{"compound": "Ir₂RhNi", "space_group": "I4̄m2, tetragonal", "method": "r2SCAN+SOC", "orbital moments (spins along c, Ni) [μB]": 0.010, "orbital moments (spins along c, Rh) [μB]": 0.026, "orbital moments (spins along a, Ni) [μB]": 0.019, "orbital moments (spins along a, Rh) [μB]": 0.027}
{"compound": "AlAuMg", "space_group": "Pnma, orthorhombic", "method": "r2SCAN", "quadrupole coupling size (Au) [MHz]": 279, "highest NQR line (Au) [MHz]": 148}
{"compound": "double perovskite MoMgSr₂O₆", "space_group": "I4/m, tetragonal", "method": "r2SCAN", "electron polaron binding [meV]": 230}
{"compound": "CrMoSe4", "space_group": "P-6m2", "method": "r2SCAN+rVV10", "rms displacement at 298 K (Cr, c) [Å]": 0.099, "rms displacement at 298 K (Cr, perpendicular to c) [Å]": 0.080, "rms displacement at 298 K (Mo, c) [Å]": 0.086, "rms displacement at 298 K (Mo, perpendicular to c) [Å]": 0.065, "rms displacement at 298 K (Se, c) [Å]": 0.093, "rms displacement at 298 K (Se, perpendicular to c) [Å]": 0.083}
{"compound": "glassy Se₆₈Sb₂₃As₉", "method": "HSE06", "remark": "a learned potential made the glass; the network and its density may be an artifact of the potential", "theoretical gap without tail states [eV]": 1.929}
{"compound": "V2Co4Ni3", "space_group": "C2/m", "method": "r2SCAN+SOC", "orbital moments (spins along [1 0 −2], V) [μB]": -0.014, "orbital moments (spins along [403], V) [μB]": -0.014}
{"compound": "NbAu₃Te₄", "space_group": "P4̄3m, cubic", "method": "HSE06+SOC", "undoped conductivity over relaxation time (900 K) [×10¹⁸ per Ω m s]": 0.0023}
{"compound": "Cu₃Pt₂Y", "space_group": "Imm2, orthorhombic", "method": "r2SCAN", "field gradient Vzz (Pt) [×10²¹ V/m²]": -33.3, "field gradient's asymmetry (Pt)": 0.14}
{"compound": "Ca8ZnIn2", "space_group": "Immm", "method": "r2SCAN", "resistivity times mean free path along worst axis [×10⁻¹⁶ Ω m²]": 71.9}
{"compound": "V₂BiYO₈", "space_group": "I4̄m2, tetragonal", "method": "r2SCAN", "rms displacement at 298 K (Y, c) [Å]": 0.067, "rms displacement at 298 K (Y, perpendicular to c) [Å]": 0.075, "rms displacement at 298 K (Bi, c) [Å]": 0.072, "rms displacement at 298 K (Bi, perpendicular to c) [Å]": 0.085, "rms displacement at 298 K (V, c) [Å]": 0.058, "rms displacement at 298 K (V, perpendicular to c) [Å]": 0.075}
{"compound": "SrCl₂·6H₂O", "space_group": "P321, trigonal", "method": "r2SCAN+rVV10", "rms displacement along one axis at 0 K (Sr) [Å]": 0.046, "rms displacement along one axis at 0 K (O) [Å]": 0.078, "rms displacement along one axis at 0 K (H) [Å]": 0.154, "rms displacement along one axis at 0 K (Cl) [Å]": 0.068}
{"compound": "AlAu₂AgTe₄", "space_group": "I4̄2m, tetragonal", "system": "197Au Mössbauer parameters", "method": "r2SCAN+rVV10", "quadrupole splitting (Au) [mm/s]": -0.22, "field gradient Vzz (Au) [×10²¹ V/m²]": -2.12, "field gradient's asymmetry (Au)": 0.00}
{"compound": "Ag6MoF12", "space_group": "R-3", "method": "r2SCAN", "field gradient Vzz (Ag) [×10²¹ V/m²]": -5.55, "field gradient's asymmetry (Ag)": 0.88, "field gradient Vzz (Mo) [×10²¹ V/m²]": -9.69, "field gradient's asymmetry (Mo)": 0.00, "quadrupole coupling size (Mo) [MHz]": 5.15, "highest NQR line (Mo) [MHz]": 1.55}
{"compound": "VCr3Pt12", "space_group": "P4/mmm", "method": "r2SCAN+SOC", "orbital moments (spins along c, V) [μB]": 0.029, "orbital moments (spins along [110], V) [μB]": 0.036}
{"compound": "InRb₂P", "space_group": "Amm2, orthorhombic", "method": "r2SCAN+rVV10 shifted to the HSE06 gap", "onset of direct absorption at 10 per μm [eV]": 1.14}
{"compound": "AuCuSb₂", "space_group": "Amm2, orthorhombic", "method": "r2SCAN", "field gradient Vzz (Au) [×10²¹ V/m²]": 15.8, "field gradient's asymmetry (Au)": 0.01}
{"compound": "Cs2TlCrI6", "space_group": "Fm-3m", "method": "r2SCAN+SOC", "magnetic anisotropy constant [MJ/m³]": -0.0011, "magnetic anisotropy energy [meV per magnetic atom]": -0.0029}
{"compound": "FeGa4Al", "space_group": "I4/mcm", "method": "r2SCAN+SOC", "magnetic anisotropy constant [MJ/m³]": 0.32, "magnetic anisotropy energy [meV per magnetic atom]": 0.19, "magnetic anisotropy field [T]": 3.8, "magnetic hardness parameter": 2.98, "bound on the energy product [kJ/m³]": 9}
{"compound": "BiAc₆O₁₂", "space_group": "R3̄, rhombohedral", "method": "r2SCAN", "spin wave stiffness [meV Å²]": 787, "exchange stiffness [pJ/m]": 0.91}
{"compound": "C₂H₁₂Fe₂N₂O₁₀P₂", "space_group": "P2₁/c, monoclinic", "method": "r2SCAN+SOC", "orbital moments (spins along [1 0 −0.01], Fe) [μB]": 0.015, "orbital moments (spins along b, Fe) [μB]": 0.016}
{"compound": "La2Ir2Al", "space_group": "C2/c", "method": "r2SCAN", "field gradient Vzz (Ir) [×10²¹ V/m²]": 36.3, "field gradient's asymmetry (Ir)": 0.85}
{"compound": "AuIrSc₂", "space_group": "P4/mmm, tetragonal", "system": "193Ir Mössbauer parameters", "method": "r2SCAN", "quadrupole splitting (Ir) [mm/s]": -1.33, "field gradient Vzz (Ir) [×10²¹ V/m²]": -8.61, "field gradient's asymmetry (Ir)": 0.00}
{"compound": "Ti3Co2Ir", "space_group": "P4/mmm", "method": "r2SCAN", "quadrupole coupling size (Ir) [MHz]": 237, "highest NQR line (Ir) [MHz]": 118}
{"compound": "PdTe₄", "space_group": "Pmna, orthorhombic", "method": "r2SCAN+rVV10", "elastic constant (C13) [GPa]": 43.2, "elastic constant (C33) [GPa]": 88.9}